## TiPdCdZn (space group Pmm2)
DFT-PBEsol results
remark: doubtful: the average over energy may be far from the value at the Fermi level itself, and can even change the other way
density of states within about 0.4 eV of the Fermi energy: 0.760 states/eV per atom

## ordered Ba0.5Ca0.5NbO3 (space group Amm2)
DFT (LDA) results
remark: doubtful
density of states within about 0.4 eV of the Fermi energy: 0.250 states/eV per atom

## ordered Hf0.5Ti0.5Ge (space group Amm2)
DFT-PBEsol results
density of states within about 0.4 eV of the Fermi energy: 0.522 states/eV per atom

## FeCo3 (space group Pmm2)
optB86b-vdW results
density of states within about 0.4 eV of the Fermi energy: 1.275 states/eV per atom
degree of spin polarisation around EF: -45.78 %
largest atomic spin magnetic moment: 2.426 Bohr magnetons

## Ga2AlBN2As2 (space group Pm), 1 + 1 superlattice
DFT-PBE results
density of states within about 0.4 eV of the Fermi energy: 0.095 states/eV per atom

## ordered Mo0.5W0.5GeSi (space group Amm2), 1/1 superlattice
DFT-r2SCAN results
density of states within about 0.4 eV of the Fermi energy: 0.143 states/eV per atom

## ordered TiZrSi0.5Ge0.5 (space group C2/m), 2/2 superlattice
DFT-r2SCAN results
density of states within about 0.4 eV of the Fermi energy: 1.085 states/eV per atom

## TiWSeS (space group P3m1)
DFT-PBE results
density of states within about 0.4 eV of the Fermi energy: 0.716 states/eV per atom
G_VRH: 87.26 GPa
Young's modulus (Voigt–Reuss–Hill average): 220.9 GPa
single-crystal elastic constant C11: 225.9 GPa
single-crystal elastic constant C12: 101.1 GPa
single-crystal elastic constant C13: 118.7 GPa

## ordered Mg2Zn0.5Cd0.5As2 (space group P-4m2), 1/1 superlattice
r2SCAN+D3(BJ) results
density of states within about 0.4 eV of the Fermi energy: 0.085 states/eV per atom

## PdPtGeSi (space group Pm), 2/2 superlattice
DFT (LDA) results
density of states within about 0.4 eV of the Fermi energy: 0.262 states/eV per atom

## PtAu (space group Cmmm), 1/1 superlattice
SCAN results
density of states within about 0.4 eV of the Fermi energy: 0.587 states/eV per atom

## Cd2MnNiS4 (space group P3m1), 2 + 2 superlattice
DFT-PBE results
density of states within about 0.4 eV of the Fermi energy: 0.368 states/eV per atom
degree of spin polarisation around EF: -20.72 %
largest atomic spin magnetic moment: 4.179 Bohr magnetons